r2SCAN+rVV10 gives a short-circuited V(111)/Hf0.5Zr0.5O2(001)/V(111) capacitor with a polar Pca2_1 film (8 cation planes thick, ordered alloy, bcc V strained to fit the film, abrupt single-domain model, polarization counted from cubic fluorite, at the interface that the polarization points toward) (remark: not checked against measurements; an electrode reconstructed; the film reconstructed here) a N_contacts/A for O(film)–V(electrode) of 16.4 per nm², a shortest contact distance between film O and electrode V atoms of 1.90 Å, an average O(film)–V(electrode) contact distance of 2.03 Å, a N_contacts/A for Hf(film)–V(electrode) of 21.5 per nm², a shortest contact distance between film Hf and electrode V atoms of 2.69 Å and an average Hf(film)–V(electrode) contact distance of 3.33 Å.